Calculated properties

TiMn2Te6 in P-3m1, No. 164
functional: rev-vdW-DF2
average DOS within approximately ±0.2 eV of the Fermi level: 0.703 states/eV per atom
DOS spin polarization near EF: -20.99 %
max. atomic spin moment ms: 2.809 Bohr magnetons
magnetocrystalline anisotropy energy E_MCA (positive favors an easy axis): 0.395 meV/atom
magnetocrystalline anisotropy constant K (K > 0 for an easy axis): 2.486 MJ/m³
M_orb for the most magnetic atomic species: 0.074 Bohr magnetons